Calculated properties

Compound & Symmetry & System & Theory & Remark & E$_{surf}$ [J/m²] \\
\hline
LaRhGe & P6$_{3}$/mmc & (11-20) slab, 8.5 Å film & optB88-vdW & doubtful: it includes the strain energy of another functional's geometry & 1.26 \\
ordered TiTa$_{0.5}$Nb$_{1.5}$ & P-1 & (010) slab, 16.0 Å film & GGA-PBEsol & - & 2.41 \\
PtO2 & Pa-3 & (111) surface, 8.5 Å film & MACE-MPA-0 (machine-learned potential) & - & 1.00 \\
RuCu$_{2}$Al$_{3}$ & P4/mmm & (101) slab, 14.2 Å film & HSE12s & doubtful: it includes the strain energy of another functional's geometry & 2.02 \\
InAl$_{3}$P$_{2}$As$_{2}$ & R3m & (11-20) slab, 4.0 Å film & r²SCAN & - & 0.67 \\
Zr$_{4}$NiCu & I422 & (100) slab, 9.8 Å film & MACE-MPA-0 (machine-learned potential) & - & 1.70 \\
Ca$_{2}$Pd$_{3}$ & Cmce & (110) slab, 9.4 Å film & PET-OMat-S (machine-learned potential) & - & 0.97 \\
Mg$_{3}$Y$_{4}$Ru$_{2}$ & P2/m & (110) slab, 13.6 Å film & AM05 & doubtful: it includes the strain energy of another functional's geometry & 1.33 \\
KIO2F2 & Pca21 & (100) surface, 4.1 Å film & HSE06 & - & 0.16 \\
Co$_{5}$Pd$_{3}$ & R3m & (11-20) slab, 6.5 Å film & MACE-MPA-0 (machine-learned potential) & - & 1.78 \\
Y4ZnGa3 & Imm2 & (010) surface, 4.3 Å film & HSE06 & doubtful: it includes the strain energy of another functional's geometry & 1.29 \\
Mg$_{8}$Rh$_{2}$Au & C2/m & (001) slab, 6.2 Å film & BEEF-vdW & doubtful: it includes the strain energy of another functional's geometry & 1.12 \\
Fe2Pd6Au & Fmmm & (010) surface, 11.4 Å film & MACE-MPA-0 (machine-learned potential) & - & 1.44 \\
ScZrRuCo & P4mm & (110) slab, 9.0 Å film & HSE06 & doubtful: it includes the strain energy of another functional's geometry & 2.20 \\
Ti$_{2}$Ge & I4/mmm & (001) slab, 14.3 Å film & GGA-PBEsol & - & 1.79 \\
Y$_{2}$FeC$_{2}$ & C2/m & (001) slab, 11.3 Å film & PET-OMat-S (machine-learned potential) & - & 1.69 \\